Simulation summary

Within PBEsol on HSE06 geometries, interstitial O next to interstitial O in 4H-SiC (space group P63mc) (4H polytype, charge +1, spin 1/2, about Cs symmetry, nucleus: C with 4 Si at 1.86 to 1.93 Å, 2.93 Å from the atom with the most spin) (remark: this charge is never the stable one) is found to have an isotropic ¹³C hyperfine coupling a of 12.4 MHz, an axial ¹³C hyperfine coupling b (A∥ = a + 2b) of 2.63 MHz and a net spin on the atom (in its Voronoi cell) of 0.026 electrons.

Within DD-PBE0 on HSE06 geometries, Mg on C's site in C (space group Fd-3m) (charge -1, spin 1/2, about C3v symmetry, nucleus: C with 4 C at 1.52 to 1.55 Å, 2.29 Å from the atom with the most spin, mean of 3 alike) is found to have an isotropic ¹³C hyperfine coupling a of 32.9 MHz, an axial ¹³C hyperfine coupling b (A∥ = a + 2b) of 5.49 MHz and a net spin on the atom (in its Voronoi cell) of 0.042 electrons.